DFT results

At the r2SCAN+rVV10 level, Sn₃S₄ (space group R3̄m, No. 166) shows a reflectivity at 450 nm of 41 %, a reflectivity at 550 nm of 32 %, a reflectivity at 633 nm of 23 % and a reflectivity at 650 nm of 21 %.
According to DFT-r2SCAN, ScCu₅Sn₂ (space group P4/mmm, No. 123) has a reflectivity at 450 nm of 55 %, a reflectivity at 550 nm of 60 %, a reflectivity at 633 nm of 61 % and a reflectivity at 650 nm of 62 %.
According to DFT-r2SCAN, Rb₂YOsO₆ (space group Fm3̄m, No. 225) has a reflectivity at 450 nm of 39 %, a reflectivity at 550 nm of 23 %, a reflectivity at 633 nm of 18 % and a reflectivity at 650 nm of 17 %.
According to DFT-r2SCAN, CaY4S4 (space group C2/m) has a reflectivity at 450 nm of 29 %, a reflectivity at 550 nm of 53 %, a reflectivity at 633 nm of 57 % and a reflectivity at 650 nm of 59 %.